Within HSE06, ordered Sc$_{4}$ZrZn$_{0.5}$Hg$_{0.5}$ in I4/mmm, tetragonal is found to have a calculated E$_{gap}$ of 0.00 eV. Within CAM-B3LYP, ordered Hg$_{0.2}$Zn$_{0.8}$S$_{0.2}$Se$_{0.8}$ in R3m, rhombohedral (+0.5% biaxial strain in the (10-10) plane) is found to have a mean atomic volume of 23.9 Å³/atom.